Computed values

## otherwise H-covered Si(110), band of the Si-H stretch of SiH bonded to three Si (one mode per cell) at the reacting site after the step SiH4(g) → SiH3* + H* (at two bonded surface atoms (bare Si and bare Si)), 1.3 nm² cell
PBEsol results
remark: not checked against measurements; the product may have lower forms
absolute IR intensity A per cell (E-field perpendicular to the surface): 5.2 km/mol

## α-cristobalite SiO2(101) with a single-silanol density of 4.9 nm⁻², band of the bend of OH bonded to Si (the lower in wavenumber of 2 such; one mode per cell) at the reacting site before the step O-H* + SiPh(OMe)3 → O-SiPh(OMe)2* + MeOH, 1.6 nm² surface cell
rev-vdW-DF2 results
remark: not checked against measurements
absolute IR intensity A per cell (E-field perpendicular to the surface): 120 km/mol

## (0001)-oriented β-Si3N4 with 6.0 NH2 and 6.0 NH surface species per nm², band of the symmetric N-H stretch of weakly hydrogen-bonded NH2 bonded to Si (3 modes per cell) at the reacting site after the step N-H* + SiMe3(NMe2) → N-SiMe2(NMe2)* + CH4, 1.5 nm² surface cell
rev-vdW-DF2 results
remark: not checked against measurements; the product may have lower forms
absolute IR intensity A per cell (E-field perpendicular to the surface): 35 km/mol

## otherwise H-covered Ge(001)-2×1, with its top layer of Si, band of the bend of SiH bonded to two Ge (the higher in wavenumber of 2 such; one mode per cell) at the reacting site after the step Cl* + H* → HCl(g) (with both atoms from the first of two neighbouring top atoms that aren't dimerised (SiH-Cl and SiH-H); each site atom also has an outer H), 2.6 nm² surface cell
rev-vdW-DF2 results
remark: not checked against measurements; the product may have lower forms
absolute IR intensity A per cell (E-field perpendicular to the surface): 0.0 km/mol

## hydroxylated m-HfO2(-111) surface (OH coverage: 2.3 nm⁻² terminal, 2.3 nm⁻² bridging), band of the scissor of CH2 bonded to C and S (one mode per cell) at the reacting site after the step OH* + EtSH → SEt* + H2O, 1.3 nm² surface cell
rev-vdW-DF2 results
remark: not checked against measurements; the product may have lower forms
absolute IR intensity A per cell (E-field perpendicular to the surface): 0.0 km/mol

## F-covered amorphous Al2O3 (7.2 F nm⁻²), band of the antisymmetric Al-F stretch of F bonded to two Al (mixed with the motion of the slab's own bonds; one mode per cell), 1.1 nm² surface cell
PBEsol results
remark: not checked against measurements; one small patch, and a learned potential made the glass; less sure, as it couples to atoms that were held
absolute IR intensity A per cell (E-field perpendicular to the surface): 1.6 km/mol